First-principles data

CaNdNiO4 in I4mm, tetragonal by DFT (r2SCAN) (remark: 4f levels left out) -> theoretical band gap 0.00 eV
Bi2Po3 in R-3m, (01-18) surface by r²SCAN+rVV10 -> surface energy per unit area 0.35 J m⁻²
NiPtSn2 in P-3m1, trigonal by DFT (r2SCAN) -> K0 134 GPa
ZnMo2O4 in Fd-3m, cubic by r²SCAN+U -> K0 170 GPa
CaTi2SnO6 in Amm2 by hybrid DFT (HSE06) -> theoretical band gap 2.87 eV
D022 TaNi3 in I4/mmm, tetragonal by a learned potential, quasi-harmonic to first order, on a structure that the potential relaxed and DFT didn't -> orientationally averaged coefficient of linear thermal expansion α at room temperature from a machine-learned interatomic potential 9.0 ppm/°C, average linear CTE (300–1000 K, MLIP) 9.5 ppm/°C, Grüneisen γ (300 K, ML potential) 1.88, constant-volume temperature derivative of pressure at room temperature from a machine-learned force field 5.97 MPa/K, αa(300 K) from a machine-learned interatomic potential 7.3 ppm/°C, linear thermal expansivity parallel to b at room temperature (machine-learned force field) 7.3 ppm/°C
monoclinic YO(OH) by the RPA on the volume (on r²SCAN's orbitals) -> volume in the random-phase approximation 11.00 Å3/atom
As2Cl in C2/m, monoclinic by AFQMC on cohesion (with the RPA's size correction) -> atomisation energy per atom calculated with AFQMC 2.76 eV/atom, relative correlation contribution to the cohesive energy 69 %